formula  symmetry  case  theory  remark  result  lab value
(335)-oriented cubic Cu surface  Fm-3m, #225  unreconstructed (111) vicinal  RPBE on rescaled PBEsol geometries  not checked against measurements  surface energy 1.23 J/m²  Cu (Fm-3m): mean surface energy 1.65 J/m² (solid-vapour)
orthorhombic Mo5Al22  Fdd2, #43  -  optB88-vdW//rev-vdW-DF2  -  formation energy -0.25 eV per atom  -
gas-phase dissociative ionization e⁻ + Zn(NHtBu) → Zn + NHtBu⁺ (rearranged) + 2 e⁻  -  -  CCSD(T)//ωB97X-D3(BJ)  not checked against measurements  thermochemical threshold energy at 0 K 5.97 eV  -
bare (110) face of tungsten  -  reaction SiMe3(NHSiMe3) → Si2C5H16N* + CH3* (SiMe3(NHSiMe3) = hexamethyldisilazane), 1.13 nm² surface unit cell  r2SCAN+rVV10  -  C-Si distance at the transition state (a bond that the reaction breaks) 1.95 Å; lower bound on the transition state's imaginary frequency 98 cm-1  -
indium and tantalum co-doped tetragonal-phase ZrO2 (P42/nmc), at 12.5% and 12.5% of cation sites, respectively  -  zero external stress, random alloy modelled by one Zr24In4Ta4O64 SQS  HSE06  not checked against measurements; the tetragonal cell is distorted, and is tetragonal only on average  shortest edge of the pseudocubic cell 5.069 Å; middle edge of the pseudocubic cell 5.090 Å; longest edge of the pseudocubic cell 5.311 Å  -
monoclinic HfO2(010) slab contacted on both sides by TiN(001)  -  O atom (bonded to 3 Hf at 2.04 to 2.16 Å; 3.1 Å from the defect's centre; 4.4 Å into the monoclinic HfO2(010) from the electrode's outer plane) at N on O's site (2.1 Å into the monoclinic HfO2(010) from the electrode's outer plane) in a stack  r2SCAN ΔSCF  atoms' shifts narrowly missed their lab check; one small model of the interface; the stack has a lower, rebuilt form; includes a wider rearrangement of the stack; atoms move off their sites; the oxide's binding energies are probably too high  core-level O 1s binding energy (from the Fermi level, calibrated to one measured line) 532.10 eV  -
Br/Al(111) with 4.8 Br atoms nm⁻² adsorbed on the originally clean surface  -  surface unit cell of 0.83 nm²  r2SCAN+rVV10  a rebuilt layer, which a real surface needn't reach  mean Bader charge before the modification (surface Al bonded to 1 Br of the added atoms) 0.01 e; mean Bader charge after the modification (surface Al bonded to 1 Br of the added atoms) 0.41 e; mean length of the intact back bonds to Al before the modification (surface Al bonded to 1 Br of the added atoms) 2.835 Å; mean length of the intact back bonds to Al after the modification (surface Al bonded to 1 Br of the added atoms) 2.855 Å  -
gas-phase dissociative ionization e⁻ + SiMe2(nBu) → SiMe(nBu) + CH3⁺ + 2 e⁻  -  -  CCSD(T)//ωB97X-D3(BJ)  not checked against measurements  thermochemical threshold energy at 0 K 12.49 eV  -
bixbyite Y2O3  -  Sn substituting for Y, lattice site of multiplicity 8 and Wyckoff letter a, bonded to 6 O, bond lengths averaging 2.28 Å  DD-RSH-CAM  -  distance from the Sn atom to its nearest neighbour, O (charge -3) 2.38 Å; displacement of the Sn atom from the lattice site (charge -3) 0.76 Å  -
aqueous [CoCl(OH)(H2O)4]⁺  -  octahedral, singlet  ωB97M-V/SMD//B3LYP-D4 with no outer waters  a closed shell was kept, though an open one is lower; a species may have a lower form  Wiberg bond order from Co to Cl 0.54; Wiberg bond order from Co to hydroxide 0.60; lowest Wiberg bond order from Co to water 0.23; highest Wiberg bond order from Co to water 0.33  -
gas-phase dissociative electron attachment e⁻ + Hf(vinyl)4 → Hf(vinyl)3 + C2H3⁻  -  -  PBE0-D3(BJ)//ωB97X-D3(BJ)  not checked against measurements  thermochemical threshold energy at 0 K 3.05 eV  -
the gas-phase dissociative electron attachment e⁻ + SnH3(NHMe) → SnH2(NHMe) + H⁻  -  -  PBE0-D3(BJ)//ωB97X-D3(BJ)  not checked against measurements  thermochemical threshold energy at 0 K 2.31 eV  -
breaking of the Si-N bond in a cluster model of SiCN, Si(NH2)3-N(CH3)2, on reaction with F⁻ in the aqueous phase  -  3 added explicit waters, c(etchant) = 1 mol/L, along the associative path  ωB97M-V/SMD//B3LYP-D4  this method missed its lab check; ωB97M-V's Si-N barriers are far below those from measured etch rates  gas-phase electronic part of the Gibbs energy barrier at 25 °C -38.7 kJ/mol; continuum solvation part of the Gibbs energy barrier at 25 °C 32.4 kJ/mol; zero-point part of the Gibbs energy barrier at 25 °C 15.6 kJ/mol; thermal enthalpy part of the Gibbs energy barrier at 25 °C -6.0 kJ/mol; entropic (-TΔS) part of the Gibbs energy barrier at 25 °C 67.7 kJ/mol  -
Cu_i in amorphous As2Se3  -  net charge 0, mean of the cells  PBEsol on r2SCAN geometries  not checked against measurements; a learned potential made the glass; charge or spin leaves the guest in some cells; the guest binds to a flaw of the glass in some cells  barrier to migrate 10 Å from its lowest site 0.73 eV  -
dissociative electron capture by gaseous PtOBr2 to give PtOBr + Br⁻  -  -  ωB97M-V//ωB97X-D3(BJ)  not checked against measurements; a ground state's spin is unsure; spin-contaminated  thermochemical threshold energy at 0 K -1.61 eV  -
tetragonal PtTl2  I4/mcm, #140  at the r2SCAN equilibrium geometry  r2SCAN + Boltzmann transport with a constant mean free path  this method missed its lab check  apparent carrier density from the size of the mean Hall coefficient at 295 K 1.52 ×10²² cm⁻³; Hall mobility at 295 K per nm of mean free path 2.53 cm²/(V s)  -
gas-phase dissociation SiH2(OiPr) → SiH2 + OiPr  -  -  ωB97M-V//ωB97X-D3(BJ)  not checked against measurements  bond dissociation energy at 0 K 3.64 eV  -
one Ti atom on a free-standing trigonal-prismatic (1H) MoS2 monolayer lacking one S atom in the upper face and the S atom directly beneath it  -  -  HSE06+rVV10 on r2SCAN+rVV10 geometries  the same calculation in r2SCAN+rVV10 missed its lab check  binding energy (at its deepest site, against the free atom, positive if bound) 4.86 eV; energy relative to the free atom (at the transition state for passing through) -1.12 eV; energy relative to an adatom on the pristine sheet (at its deepest site) -2.64 eV; energy relative to an adatom on the pristine sheet (at the transition state for passing through) 1.10 eV  -
bare TiN(100)  -  reaction [C2H3O2]* + Zr(NMe2)4 → NMe2* + [C2H3O2]Zr(NMe2)3* (Zr(NMe2)4 = tetrakis(dimethylamido)zirconium) at a full inhibitor layer of acetic acid (bound by AcOH → C2H3O2* + ½ H2; 5.6 per nm²), 1.78 nm² cell  rev-vdW-DF2//r2SCAN+rVV10  not checked against measurements; a higher saddle may lie on the way; an unconfirmed saddle; its electronic state is in doubt  activation barrier (from the adsorbed state) 2.27 eV  -
α-quartz SiO2(0001), 9.7 geminal silanols/nm², after 0.7 OH/nm² were exchanged for Cl  -  surface unit cell of 1.44 nm²  r2SCAN+rVV10  from a provisional projection  mean Cl-Si ICOHP (added Cl bonded to 1 Si) -7.76 eV; mean Cl-Si bond order ICOBI (added Cl bonded to 1 Si) 0.85  -
amorphous indium gallium zinc oxide with an atomic ratio of In:Ga:Zn = 3:1:1  -  O atom (bonded to 1 In and 3 Zn; to 2 In and 2 Zn without the defect; 3.89 Å from the defect) at interstitial H (charge +1; as a hydroxyl; nearest metals Zn at 2.4 Å, Zn at 2.4 Å, In at 2.6 Å, Zn at 2.8 Å and Zn at 2.9 Å)  HSE06 on r2SCAN geometries  such values missed their lab check; a learned potential made the glass  quadrupole coupling C_Q of ¹⁷O 4.48 MHz  -
anatase-type TiO2  -  (100) film at +0.5% biaxial strain, space group Imma, the ideal anatase cell's axes  LDA  the same calculation in r2SCAN+rVV10 missed its lab check; r2SCAN+rVV10 missed a lab check of how strain shifts anatase's soft mode  soft-mode frequency along a 250 cm-1; soft-mode frequency along b 229 cm-1; soft-mode frequency along c 342 cm-1; soft-mode share of the ionic permittivity along a 0.73; soft-mode share of the ionic permittivity along b 0.79; soft-mode share of the ionic permittivity along c 1  -
low-density non-crystalline InGaZnO4 (mass density 5.24 g/cm³)  -  In atom (neighbours O at 2.06, 2.08, 2.09, 2.15 and 2.16 Å; nearest metal Ga at 2.93 Å; 4.96 Å from the defect) at an O vacancy holding one H (charge 0; as H on metal; the missing O was bonded to 1 In, 1 Ga and 1 Zn; nearest metals Ga at 1.9 Å, Zn at 2.3 Å, In at 2.3 Å, Zn at 2.7 Å and In at 3.2 Å)  r2SCAN  a learned potential made the glass; it may ionize in a larger cell; this form is never the stable one in HSE06  net s spin on the atom (in its PAW sphere) 0.002 electrons; net p spin on the atom (in its PAW sphere) 0.000 electrons; net d spin on the atom (in its PAW sphere) 0.000 electrons  -
SiMe3Cl adsorbed on bare CoSi2(111), ending in a Si-Co-Si trilayer  -  coverage 0.91 per nm², intact  r2SCAN+rVV10  -  deformation energy of the surface 0.00 eV; deformation energy of the adsorbate 0.00 eV; interaction energy of the deformed adsorbate and surface -0.42 eV; nonlocal dispersion term of the adsorption energy -0.31 eV  -
bare RuAl (110) substrate  -  intact adsorbed PH3, adsorbate coverage of 1.00 per nm²  r2SCAN on r2SCAN+rVV10 geometries  at best metastable, as a reacted form is lower  work function with the adsorbate 4.30 eV  -
cleavage of iodine from surface-bound SiCl3I, with SiCl3 and I both staying adsorbed, on Mo3Si(110) terminated by silicon  -  -  rev-vdW-DF2  DFT didn't follow the whole path  Si-I distance in the transition state (breaking bond) 2.61 Å; magnitude of the transition state's imaginary frequency (rigid slab) 68 cm-1; net Bader charge on the adsorbate in the transition state -0.21 e; zero-point correction to the forward barrier -0.02 eV  -
P substituting for Al at the Σ5 (310)[001] symmetric tilt grain boundary in L12 Al3Sc  -  1.89 solute atoms per nm²  r2SCAN + Landauer transport  this method missed its lab check on pure metals' clean boundaries; may not be converged  specific resistance added to the clean boundary's 0.31 fΩ m²; specific resistance 2.10 fΩ m²; mean electron reflection probability 54.9 %; Landauer conductance per area 0.2608 ×10¹⁵ S/m²  -
NH3 on Al-terminated Al3Ta(110)  -  -  rev-vdW-DF2  this method missed its lab check on binding energies  harmonic free energy of adsorption at 10 Pa (200 °C) 0.22 eV; harmonic free energy of adsorption at 10 Pa (300 °C) 0.43 eV; harmonic free energy of adsorption at 10 Pa (400 °C) 0.64 eV  -
gaseous AlMeCl2  -  name: dichloro(methyl)aluminium  binary-encounter-Bethe (BEB) theory on Hartree-Fock orbitals with an ωB97M-V threshold  not checked against measurements  total electron-impact ionization cross section at 100 eV 11.1 Å²; total electron-impact ionization cross section at 200 eV 8.55 Å²; total electron-impact ionization cross section at 500 eV 4.88 Å²; total electron-impact ionization cross section at 1000 eV 2.92 Å²  -
yttrium- and scandium-doped Pca2_1 Hf0.5Zr0.5O2 with the two dopants on 6.25% and 6.25% of the cation sites respectively and 3.12% of the O sites vacant for charge compensation  -  σ = 0, Hf14Zr14Y2Sc2O62 SQS (one configuration), monodomain, direction 1 = longest axis, direction 3 = +P defined from the fluorite structure  PBEsol  not checked against measurements; the polar phase is strongly distorted; functionals disagree widely  piezoelectric constant d33 0.2 pm/V; piezoelectric constant d33,f of a clamped film (along c) 2.25 pm/V  -
an isolated pair of neutral Cl and V atoms  -  lowest electronic state found, relative to the separate atoms  scalar-relativistic CCSD(T)  not checked against measurements  interaction energy (0.2 Å apart) 7567.2 eV; interaction energy (0.25 Å apart) 4856.0 eV; interaction energy (0.3 Å apart) 3194.1 eV; interaction energy (0.35 Å apart) 2176.8 eV; interaction energy (0.4 Å apart) 1541.5 eV; interaction energy (0.45 Å apart) 1119.0 eV  -
amorphous indium gallium zinc oxide with an atomic ratio of In:Ga:Zn = 10:1:1  -  In atom (bonded to 6 O; 3.54 Å from the defect) at an O vacancy holding one H (charge -1; as H on metal; the missing O was bonded to 4 In; nearest metals In at 2.2 Å, In at 2.2 Å, In at 2.2 Å, In at 2.3 Å and In at 3.6 Å)  r2SCAN  such values missed their lab check, which had only other elements; a learned potential made the glass; it may ionize in a larger cell; metals trap two of the electrons, and in HSE06 such forms are almost never as stable as charge +1  quadrupole coupling C_Q of ¹¹⁵In -226 MHz; field-gradient asymmetry η 0.45  -